Simulation summary

BiCuO₂ (space group C2/c, No. 15) / DFT-HSE06 / calculated minimum direct energy gap: 2.61 eV / calculated band-gap energy (incl. SOC): 2.10 eV / density ρ: 6.87 g cm⁻³ / decomposition energy (negative if stable): 49 meV per atom
Mg4NiO6 (space group C2/m), no spin / DFT-HSE06 / calculated minimum direct energy gap: 3.21 eV / density ρ: 3.97 g cm⁻³
Y₁₁AgGa₂₀O₄₈ (space group C2, No. 5) / r²SCANh / calculated minimum direct energy gap: 1.57 eV / density ρ: 5.84 g cm⁻³
Cs₅SbO₅ (space group Pna2₁, No. 33) / DFT-HSE06 / calculated minimum direct energy gap: 2.30 eV
TiSi₂O₆ (space group Pbca, No. 61) / DFT-HSE06 / calculated minimum direct energy gap: 5.22 eV
ScAl₃C₃ (space group P6₃/mmc, No. 194) / DFT-HSE06 / calculated minimum direct energy gap: 2.30 eV
BaLaFeTiO6 (space group Pma2) / DFT-HSE06 / calculated minimum direct energy gap: 3.55 eV / density ρ: 6.41 g cm⁻³ / decomposition energy (negative if stable): 9 meV per atom
K7AsS2 (space group Imma) / HSE06+D3 / calculated minimum direct energy gap: 1.01 eV / calculated band-gap energy (incl. SOC): 0.98 eV / density ρ: 2.12 g cm⁻³ / decomposition energy (negative if stable): 78 meV per atom
GdSn₂TaV₈O₂₈ (space group P2₁, No. 4) / DFT-HSE06 / calculated minimum direct energy gap: 4.08 eV
Ca₄SnAs₄ (space group P-42₁c, No. 114) / DFT-HSE06 / calculated minimum direct energy gap: 1.34 eV / calculated band-gap energy (incl. SOC): 1.25 eV
apatite-type Ca₅(PO₄)₃Br / DFT-HSE06 / calculated minimum direct energy gap: 6.10 eV / calculated band-gap energy (incl. SOC): 6.08 eV / density ρ: 3.33 g cm⁻³ / decomposition energy (negative if stable): -12 meV per atom; vs lab value: density = 3.376 g/cm³ (apatite, X-ray density, from lattice parameters)
NaScSnN₂ (space group P6₃mc, No. 186) / DFT-HSE06 / calculated minimum direct energy gap: 2.05 eV